Simulation summary

GGA-PBEsol gives a 2D slab of BN (boron nitride) (+1.2% uniaxial strain along a shortest lattice vector) (remark: doubtful: it includes the strain energy of another functional's geometry) an energy relative to the unstrained cell of 5.023 meV/atom.